Computed values

* In₂SbAs [I4̄2d, No. 122]: r²SCAN+SOC (remark: doubtful: it includes the strain energy of another functional's geometry) energy of mixing from InSb and InAs in the I-4m2 structure -1.475 meV/atom